DFT results

* Ge(111), with one Cl on each top Ge atom, after adsorbing 2.4 O per nm², reaction 1/2 O2(g) → O(surface), 1.25 nm² cell: r²SCAN+rVV10 (remark: this method missed its lab check on metals; a rebuilt layer, which a real surface needn't reach) average reaction energy from zero to this coverage -1.98 eV, average reaction energy from 1.6 per nm² to this coverage -2.15 eV
* 4H-SiC(000-1) with one H on each top C atom, after adsorbing 4.1 HF per nm², reaction HF(g) → HF(surface, split or whole), 0.98 nm² supercell: r²SCAN+rVV10 (remark: this method missed its lab check on metals; a rebuilt layer, which a real surface needn't reach; on the hexagonally stacked one of this polytype's two terraces) average reaction energy from zero to this coverage -1.24 eV, average reaction energy from 3.1 per nm² to this coverage -0.93 eV